Y₄Pt₃Zn [Imm2] | r2SCAN | ρ_calc 9.24 g/cc | signed distance to the hull of all other phases (positive above) 23 meV per atom | atomization energy per atom 5.46 eV/atom | density of states at the Fermi level 0.65 per eV per atom